First-principles data

compound & case & functional & remark & ⁶⁷Zn quadrupolar coupling constant C_Q [MHz] \\
\hline
amorphous InGaZnO4 (cooled at 3 K/ps) & Zn atom (bonded to 4 O at 1.89 to 2.15 Å), defect-free, quenched sample 2 & HSE06 on r2SCAN geometries & such values missed their lab check; a learned potential made the glass & -33.2 \\